First-principles data

Compound	Space group	System	Method	Result
TiWCoCu	Pmmm	+2% uniaxial strain along [001], other dimensions held	HSE06	lowest zone-centre optic mode frequency (negative when imaginary) 120.0 cm-1
BiSbTe2I2	Pm, no. 6	-	rVV10	mean atomic volume 38.2 A^3/atom
MgZn2S3	Pmn21, no. 31	-	r²SCAN	mean atomic volume 20.6 A^3/atom
NbMn4In	F-43m	-	MACE-MPA-0 (machine-learned potential)	ΔEf -0.05 eV/atom
La2Ni3Sn	P-6m2, no. 187	-	r²SCAN	ΔEf -0.39 eV/atom
half-Heusler TiPtGe	F-43m, no. 216	(001) plane strained biaxially by -0.8%	PBEsol	energy difference ΔE with respect to the unstrained lattice 1.487 meV atom⁻¹; average in-plane stress (σxx + σyy)/2 (tensile > 0) -1.528 GPa
InAuSn	F-43m, no. 216	-	PET-OMat-S (machine-learned potential)	polycrystalline longitudinal sound velocity 2.751 km s⁻¹; transverse wave speed cT in a polycrystalline solid 1.264 km s⁻¹; θD from the mean sound velocity 143.9 K
CdHgSb4S8	C2/m, no. 12	-	r²SCAN+D3(BJ)	ΔEf -0.42 eV/atom
YAgCuIn	F-43m, no. 216	-	PBEsol	density of electronic states g(E) within roughly 0.2 eV on either side of the Fermi level 0.352 states/eV per atom; Fermi-surface average of vF 7.090 10⁵ m/s; G_Hill 32.26 GPa; Young's modulus (Voigt–Reuss–Hill average) 86.81 GPa; stiffness matrix element C11 121.4 GPa; stiffness matrix element C12 79.79 GPa
Cs3AuI2	I4/mmm, no. 139	-	HSE06	ΔEf -1.25 eV/atom
AlGaPSb	Cc, no. 9	-	HSE06	density ρ 4.249 g/cm^3; mean nearest-neighbour (NN) spacing 2.451 Å; unit-cell edge length a 8.222 Å; b-axis lattice constant 8.221 Å; unit cell dimension c 7.080 Å; conventional unit-cell parameter β 125.4 °
KHI2	I4/mcm	+3% biaxial strain in the (001) plane	vdW-DF3-opt1	calculated energy band gap 3.76 eV